Calculated properties

[DFT (PBEsol)] FeCu2Al4 (space group R3m): DOS within ~0.4 eV of EF = 0.426 states/eV per atom
[r2SCAN meta-GGA] MgFeCu2N (space group P4/mmm): optical reflectivity at a wavelength of 589 nm = 42.49 %, refractive index at a wavelength of 589 nm = 2.150, k (589 nm) = 2.243, refractive index at a wavelength of 193 nm = 1.387, k (193 nm) = 1.576
[r2SCAN meta-GGA] BaYSe2H (space group P4/mmm): bulk elastic modulus = 51 GPa
[HSE06 hybrid DFT] CrAs2Se6 (space group R3): DOS within ~0.2 eV of EF = 0.201 states/eV per atom, spin polarization near EF = 98.48 %, maximum local spin moment = 3.077 μ_B
[r2SCAN meta-GGA] Nb6WPd (space group I4/mmm): single-crystal elastic constant C33 = 290.2 GPa, single-crystal elastic constant C44 = 66.04 GPa, polycrystalline Poisson's ratio ν (Hill average) = 0.350, speed of sound (longitudinal, polycrystalline) = 5.324 km s⁻¹, shear sound speed (polycrystalline) = 2.556 km s⁻¹, θD from elastic constants = 330.5 K
[DFT (PBEsol)] GaAl4As4Sb (space group I-4m2): frequency of the lowest Γ-point optical mode (negative values denote imaginary frequencies) = 55.89 cm-1
[MACE-MPA-0 (machine-learned potential)] Pd6BiAs (space group R-3m), +1.5% uniaxial strain along [0001]: average volume per atom = 17 Å^3/atom
[SevenNet-l3i5 (machine-learned potential)] Cd4ZnSeTe4 (space group R3m): Voigt–Reuss–Hill shear modulus = 13.32 GPa, VRH Young's modulus = 35.63 GPa, single-crystal elastic constant C11 = 58.29 GPa, single-crystal elastic constant C12 = 27.85 GPa, single-crystal elastic constant C13 = 23.38 GPa, single-crystal elastic constant C33 = 63.25 GPa
[BLYP] CrFe3 (space group R-3m) (remark: doubtful): average volume per atom = 12 Å^3/atom
[DFT (PBEsol)] CsPbInCl6 (space group P312): ΔEf = -1.4 eV/atom
[DFT (PBEsol)] Sc2Rh4CdAl (space group P4/mmm): DOS within ~0.2 eV of EF = 0.332 states/eV per atom, Voigt–Reuss–Hill shear modulus = 77.25 GPa, VRH Young's modulus = 201.3 GPa, single-crystal elastic constant C11 = 276.3 GPa, single-crystal elastic constant C12 = 104.8 GPa, single-crystal elastic constant C13 = 128.4 GPa
[DFT (PBEsol)] RePt3 (space group P6_3/mmc): Voigt–Reuss–Hill shear modulus = 117.3 GPa, VRH Young's modulus = 313.3 GPa, single-crystal elastic constant C11 = 490.0 GPa, single-crystal elastic constant C12 = 236.6 GPa, single-crystal elastic constant C13 = 216.1 GPa, single-crystal elastic constant C33 = 535.3 GPa